Mg2Si (space group Fm-3m), (110) surface, 6.7 Å film; r2SCAN meta-GGA; surface formation energy: 1.0 J m-2